Computed values

| Crystal | Symmetry | Functional | Result |
|---|---|---|---|
| TiIn$_{2}$NaCl$_{6}$ | R$\bar{3}$ | PET-OMat-S (machine-learned potential) | Hill-averaged shear modulus G$_{H}$ 5.08 GPa; aggregate Young's modulus Y (VRH) 13.81 GPa; VRH Poisson's ratio 0.358; polycrystalline P-wave velocity 2.732 km s⁻¹; transverse elastic wave velocity in the polycrystal 1.285 km s⁻¹; Debye characteristic temperature from elastic data 142.3 K |
| AlMg$_{2}$ | Pnma | SevenNet-l3i5 (machine-learned potential) | Hill-averaged shear modulus G$_{H}$ 11.42 GPa; aggregate Young's modulus Y (VRH) 31.41 GPa; energy difference ΔE with respect to the C2/c phase 7.51 meV atom⁻¹; VRH Poisson's ratio 0.375; polycrystalline P-wave velocity 5.328 km s⁻¹; transverse elastic wave velocity in the polycrystal 2.382 km s⁻¹ |
| ordered Sn$_{2.5}$Ge$_{0.5}$C$_{2}$ | Cm | MACE-MPA-0 (machine-learned potential) | Hill-averaged shear modulus G$_{H}$ 33.67 GPa; aggregate Young's modulus Y (VRH) 90.61 GPa; VRH Poisson's ratio 0.346; Vickers hardness (empirical model) 5.084 GPa; polycrystalline P-wave velocity 4.649 km s⁻¹; transverse elastic wave velocity in the polycrystal 2.258 km s⁻¹ |
| In$_{2}$Co$_{2}$Ir$_{2}$FeMn | P$\bar{4}$m2 | PET-OMat-S (machine-learned potential) | Hill-averaged shear modulus G$_{H}$ 49.22 GPa; aggregate Young's modulus Y (VRH) 134.1 GPa; elastic constant C$_{11}$ 253.7 GPa; elastic constant C$_{12}$ 85.81 GPa; elastic constant C$_{13}$ 147.4 GPa; elastic constant C$_{33}$ 191.6 GPa |
| K2PdS2 | Immm | DFT-r2SCAN | Hill-averaged shear modulus G$_{H}$ 20.18 GPa; aggregate Young's modulus Y (VRH) 51.50 GPa; VRH Poisson's ratio 0.276; polycrystalline P-wave velocity 4.369 km s⁻¹; transverse elastic wave velocity in the polycrystal 2.431 km s⁻¹ |
| Mn4S3Se | P3m1 | SevenNet-l3i5 (machine-learned potential) | Hill-averaged shear modulus G$_{H}$ 13.43 GPa; aggregate Young's modulus Y (VRH) 37.74 GPa; elastic constant C$_{11}$ 85.87 GPa; elastic constant C$_{12}$ 60.66 GPa; elastic constant C$_{13}$ 54.45 GPa; elastic constant C$_{33}$ 84.62 GPa |
| SnPt$_{6}$Cr | P4/mmm | PET-OMat-S (machine-learned potential) | Hill-averaged shear modulus G$_{H}$ 58.07 GPa; aggregate Young's modulus Y (VRH) 157.4 GPa; elastic constant C$_{11}$ 242.8 GPa; elastic constant C$_{12}$ 150.0 GPa; elastic constant C$_{13}$ 154.0 GPa; elastic constant C$_{33}$ 235.2 GPa |
| ZnWV | P3m1 | MACE-MPA-0 (machine-learned potential) | Hill-averaged shear modulus G$_{H}$ 64.73 GPa; aggregate Young's modulus Y (VRH) 173.7 GPa; elastic constant C$_{11}$ 287.9 GPa; elastic constant C$_{12}$ 122.6 GPa; elastic constant C$_{13}$ 118.4 GPa; elastic constant C$_{33}$ 354.0 GPa |
| ZnAg$_{2}$SiS$_{2}$Te$_{2}$ | Cm | PET-MAD-S 1.6 (machine-learned potential) | Hill-averaged shear modulus G$_{H}$ 17.32 GPa; aggregate Young's modulus Y (VRH) 46.58 GPa; frequency of the highest optical mode at Γ in the computed cell 463.4 cm⁻¹; relative energy vs. Fmm2 ordering -15.18 meV atom⁻¹; VRH Poisson's ratio 0.345; polycrystalline P-wave velocity 3.731 km s⁻¹ |
| ordered Sr$_{0.5}$Ca$_{1.5}$RhAgN | Fmmm | SevenNet-0 (machine-learned potential) | Hill-averaged shear modulus G$_{H}$ 21.34 GPa; aggregate Young's modulus Y (VRH) 56.49 GPa; VRH Poisson's ratio 0.323; polycrystalline P-wave velocity 3.998 km s⁻¹; transverse elastic wave velocity in the polycrystal 2.043 km s⁻¹; Debye characteristic temperature from elastic data 245.6 K |
| ordered Hg$_{0.8}$Cd$_{0.2}$Se$_{0.8}$Te$_{0.2}$ | Imm2 | PET-OMat-S+D3(BJ) (machine-learned potential) | Hill-averaged shear modulus G$_{H}$ 13.09 GPa; aggregate Young's modulus Y (VRH) 35.85 GPa; VRH Poisson's ratio 0.369; polycrystalline P-wave velocity 2.923 km s⁻¹; transverse elastic wave velocity in the polycrystal 1.330 km s⁻¹; Debye characteristic temperature from elastic data 142.9 K |
| FePt3Pd8 | P2/m | EAM (force field) | Hill-averaged shear modulus G$_{H}$ 63.15 GPa; aggregate Young's modulus Y (VRH) 174.1 GPa; VRH Poisson's ratio 0.379; polycrystalline P-wave velocity 4.739 km s⁻¹; transverse elastic wave velocity in the polycrystal 2.095 km s⁻¹; Debye characteristic temperature from elastic data 289.7 K |